First-principles data

Compound & Symmetry & System & Functional & Remark & Result \\
\hline
bixbyite indium oxide & Ia-3, no. 206 & rhodium incorporated on the indium sublattice, at the 8a Wyckoff position with 6 O nearest neighbours, average distance 2.18 Å & r2SCAN & the spin is unsure & μ_Rh in the PAW sphere at defect charge state q = +1 0.72 Bohr magnetons \\
sinoite (disilicon dinitride oxide) & - & rhodium incorporated on the silicon sublattice & r2SCAN & the spin is unsure & μ_Rh in the PAW sphere at defect charge state q = -4 0.68 Bohr magnetons \\